Computed values

amorphous InGaZnO4, Ga atom (bonded to 4 O; 3.72 Å from the defect) at an O vacancy holding one H (charge +1; as H on metal; the missing O was bonded to 1 Ga and 2 Zn; nearest metals Zn at 1.8 Å, Zn at 2.6 Å, Ga at 3.5 Å, Zn at 3.6 Å and Zn at 3.6 Å) by LAK on r²SCAN geometries (remark: such values missed their lab check; a learned potential made the glass; includes a lasting rearrangement of the glass; the sign means little, as η is near 1) => quadrupole coupling C_Q of ⁷¹Ga -6.2 MHz